When tetragonal yttrium copper cobalt phosphide (YCuCoP₂) in I-4m2 (uniaxially strained by -1.5% along [001]) is calculated with PBE, the D(E) averaged from about 0.2 eV below to about 0.2 eV above EF is 0.346 states/eV per atom, the energy difference ΔE with respect to the unstrained lattice is 1.593 meV/atom and the stress along the uniaxial loading direction (positive for tension) is -2.332 GPa.
We ran PBEsol on monoclinic TiMoGe₂Si₂ in C2 (+1.2% biaxial strain parallel to (100)) and found that its D(E) averaged from about 0.2 eV below to about 0.2 eV above EF is 0.450 states/eV per atom, its energy difference ΔE with respect to the unstrained lattice is 4.029 meV/atom and its average in-plane stress (σxx + σyy)/2 (tensile > 0) is 3.993 GPa.
We ran PBEsol on trigonal hafnium oxide (Hf₆O) in P-31m and found that its D(E) averaged from about 0.2 eV below to about 0.2 eV above EF is 0.520 states/eV per atom.
When IrPdNi2Si4 in Pm (+2% biaxial strain in the (010) plane) is calculated with PBEsol, the D(E) averaged from about 0.2 eV below to about 0.2 eV above EF is 0.292 states/eV per atom, the energy difference ΔE with respect to the unstrained lattice is 4.679 meV/atom and the average in-plane stress (σxx + σyy)/2 (tensile > 0) is 2.829 GPa.